{"formula": "rhombohedral BiFeO3", "sg": "R3c", "xc": "r2SCAN+U+rVV10", "formation energy per atom [eV atom⁻¹]": -1.55}